Calculated properties

a shorted capacitor of wurtzite Al0.67Sc0.33N (0001) on Al(111) and under Ru(0001) (8 cation planes thick, ordered alloy with zigzag chains of the rarer cation, fcc Al and hcp Ru strained to fit the film, abrupt single-domain model) was studied in PBEsol on r2SCAN+rVV10 geometries (remark: not checked against measurements; an electrode reconstructed), where its polarisation-induced change in mean electron barrier Δφn (both interfaces, up state minus down state) equals 0.30 eV and its energy asymmetry between the polar states, E(Pup) − E(P_down) equals -0.77 J/m².